* K8N18O18Sc9Zr18 (space group Cm, monoclinic): r²SCAN magnetic moment 0.0 μB/atom
* PbPdPtZn (space group Cmcm, orthorhombic): r²SCAN magnetic moment 0.0 μB/atom
* Zn3BeS4 (space group R3m): HSE06 magnetic moment 0.0 μB/atom
* AsMo3 (space group P4/nmm, tetragonal): r²SCAN magnetic moment 0.0 μB/atom
* Ag20Bi3F32Rh (space group I-42m, tetragonal): r²SCAN (remark: the magnetic order is undecided) magnetic moment 0.1 μB/atom
* Al7Cu16In8ReS32 (space group P-4, tetragonal): HSE06 magnetic moment 0.0 μB/atom
* NiPt6Zn2 (space group C2/m, monoclinic): r²SCAN magnetic moment 0.0 μB/atom
* Al16Hf16HgNi31 (space group I-4m2, tetragonal): LDA magnetic moment 0.0 μB/atom
* CrNaO4Ti (space group P21/m, monoclinic): r²SCAN magnetic moment 0.0 μB/atom
* AuC18Si17Ta36 (space group R3m, rhombohedral): r²SCAN magnetic moment 0.0 μB/atom
* ScTe3 (space group P21/m, monoclinic): r2SCAN+D4 magnetic moment 0.0 μB/atom
* Ir3Pd13Sb16 (space group P-3m1): r²SCAN magnetic moment 0.0 μB/atom
* BaTa2Se4 (space group Pbcm): r2SCAN+rVV10 magnetic moment 0.0 μB/atom
* KRbTe4Tl2 (space group I422, tetragonal): r2SCAN+rVV10 magnetic moment 0.0 μB/atom
* N2Na2O2Zr3 (space group P-3m1, trigonal): r2SCAN+rVV10 magnetic moment 0.0 μB/atom
* V4MoC4 (space group P21/c): r²SCAN magnetic moment 0.0 μB/atom
* Cu11FeO16RbSr3 (space group Cm, monoclinic): HSE06 magnetic moment 0.2 μB/atom
* Li2Ni23O24 (space group P2/m, monoclinic): r2SCANh (remark: the magnetic order is undecided) magnetic moment 0.0 μB/atom
* K2Mo2O7 (space group P-1, triclinic): GGA-PBEsol magnetic moment 0.0 μB/atom
* CdIn2P4Sn (space group I-4, tetragonal): r2SCAN+rVV10 magnetic moment 0.0 μB/atom
* Mo14O76TeV14 (space group P1, triclinic): r2SCAN+rVV10 (remark: the magnetic order is undecided) magnetic moment 0.0 μB/atom
* Nb17S4Se3 (space group P4mm, tetragonal): r2SCAN+rVV10 magnetic moment 0.0 μB/atom
* O4Tl2U (space group Cmce, orthorhombic): r2SCAN+rVV10 magnetic moment 0.0 μB/atom
* NO2TaTi2 (space group Amm2, orthorhombic): r²SCAN magnetic moment 0.0 μB/atom